Simulation summary

crystal	space group	case	method	remark	A_iso(⁶⁹Ga) [MHz]	axial hyperfine coupling constant b of ⁶⁹Ga (with A∥ = a + 2b) [MHz]
hexagonal GaN	-	N self-interstitial next to the N self-interstitial, charge +1, spin 1/2, about C1 symmetry, nucleus: Ga with 4 N at 1.85 to 2.01 Å and 2 Ga at 2.72 to 2.73 Å, 1.85 Å from the atom with the most spin	PBEsol on HSE06 geometries	the isotropic part lacks core polarization	71.6	3.58
zinc-blende GaP	F-43m	interstitial Ga, charge +2, spin 1/2, about Td symmetry, nucleus: Ga with 4 P at 2.41 Å and 6 Ga at 2.87 Å, part of the defect and with the most spin	DD-PBE0 on HSE06 geometries	the isotropic part lacks core polarization	4131	0.00
β-Ga2O3	C2/m	vacancy of Ga next to interstitial H, charge -1, spin 1/2, on the Ga site with 4 O at a mean 1.84 Å, about Cs symmetry, nucleus: Ga with 4 O at 1.82 to 1.86 Å, 4.27 Å from the atom with the most spin	DD-PBE0 on HSE06 geometries	the isotropic part lacks core polarization	-3.87	0.38
zinc-blende GaAs	F-43m	As on Ga's site, charge +1, spin 1/2, about Td symmetry, nucleus: Ga with 4 As at 2.45 to 2.46 Å, 4.7 Å from the atom with the most spin, mean of 6 alike	r²SCAN on HSE06 geometries	the isotropic part lacks core polarization; in a test radical the isotropic part was over 25% off the all-electron value	1.88	0.09
GaInO₄Zn	P2/m, no. 10	O-site N, Ga and Zn ordered in rows, charge +1, spin 1, on the O site with 2 Ga and 2 Zn at a mean 1.99 Å, about Cs symmetry, nucleus: Ga with 4 O at 1.84 to 1.88 Å, 2.67 Å from the atom with the most spin	PBEsol on HSE06 geometries	this charge is never the stable one; the isotropic part lacks core polarization	-25.5	0.79